Calculated properties

At the r2SCAN+rVV10 level, trigonal SnSb4Se4 (P-3m1, No. 164) shows a bulk elastic modulus of 36 GPa.